Computed values

Compound; Symmetry; Case; Method; Remark; log₁₀ Keq for the pairing reaction X + Y ⇌ XY at 100 °C (dilute limit, concentrations normalized per host atom); log₁₀ Keq for the pairing reaction X + Y ⇌ XY at 400 °C (dilute limit, concentrations normalized per host atom)
Ru; P63/mmc; Cu-N pair (Cu on Ru's site and interstitial N), 96-site supercell; RPBE on rescaled r²SCAN geometries; "not checked against measurements; only an order of magnitude, with no vibrational entropy"; 4.4; 2.9
Cu; Fm-3m, #225; substitutional Zr-S pair (both on Cu sites), 108-atom host supercell; DFT (r2SCAN); "not checked against measurements; only an order of magnitude, with no vibrational entropy"; 7.8; 4.8